Calculated properties

| Compound | Space group | Method | Result |
|---|---|---|---|
| GdAgTi2O6 | Cmc21 | r²SCAN | E_f -2.96 eV per atom |
| LaCdScO4 | No. 62 | r²SCAN | atomic volume 13.3 Å3/atom |
| Ca3YTe4 | No. 123 | linear response in r2SCAN | EPC constant λ calculated with r2SCAN 0.30 |
| NbGe2 (niobium digermanide) | No. 63 | r²SCAN | atomic volume 16.8 Å3/atom |